Calculated properties

Crystal & Case & Method & Remark & E(q) − [E(q+1) + E(q−1)]/2 (positive means charge state q is never stable) [eV] \\
\hline
low-density a-InGaZnO4 model with ρ = 5.24 g·cm⁻³ & O vacancy holding one H (charge 0; as H on metal; the missing O was bonded to 1 In and 2 Zn; nearest metals Zn at 1.6 Å, Zn at 2.0 Å, In at 2.1 Å, Zn at 3.8 Å and In at 4.0 Å) & HSE06 & not checked against measurements; a learned potential made the glass; it may ionize in a larger cell & 0.24 \\